DFT results

orthorhombic Li2HgGeS2Se2 [No. 42]
functional: DFT-PBEsol
remark: doubtful
hole mass (harmonic mean over directions): 0.476 m_e